Calculated properties

| Crystal | Symmetry | Method | Average DOS within approximately ±0.2 eV of the Fermi level [states/eV per atom] |
|---|---|---|---|
| Pd₃Ni₃Ge₂Si | #189 | r2SCAN | 0.268 |